Calculated properties

| formula | space group | case | functional | remark | E_surf [J/m2] |
|---|---|---|---|---|---|
| (111)-oriented C15 GdNi2 surface | - | - | r²SCAN | - | 1.55 |
| (0001)-oriented Hf4PdC3 surface | P63/mmc | - | r²SCAN | - | 1.72 |
| (001)-oriented AgIn3As2S2 surface | P-4m2 | - | r2SCAN+rVV10 | may be polar | 0.96 |
| (10-1)-oriented PdS2Cl6 surface | P-1 | - | r2SCAN+rVV10 | - | 0.18 |
| (010)-oriented wittichenite-type Cu3SbS3 surface | - | - | r2SCAN+rVV10 | perhaps lowered by a distortion | 0.54 |
| (011)-oriented HfMoAl surface | Amm2 | - | r²SCAN | - | 2.31 |
| (01-15)-oriented Li2AgGa2 surface | R-3m | - | r²SCAN | - | 0.60 |
| (131)-oriented Ag2S3 surface | Fdd2 | - | r2SCAN+rVV10 | - | 0.39 |
| (20-25)-oriented Ho2RuZn3 surface | R-3m | - | r²SCAN | - | 1.51 |
| (111)-oriented Ca2Si3 surface | Cmcm | - | r²SCAN | - | 0.63 |
| (311)-oriented ScNi4P2 surface | P42/mnm | non-spin-polarized | r²SCAN | - | 1.92 |
| Ca5Ag3 | I4/mcm | (103) surface | r²SCAN | - | 0.64 |
| (110)-oriented GaAsO4 surface | C2221 | - | r²SCAN | - | 0.81 |
| (001)-oriented TaZn2Al surface | P4/mmm | - | r²SCAN | - | 2.05 |
| PdTeBr2 | P-1 | (001) surface | r2SCAN+rVV10 | - | 0.16 |
| (103)-oriented La4Ni3O10 surface | I4/mmm | - | r²SCAN | - | 1.38 |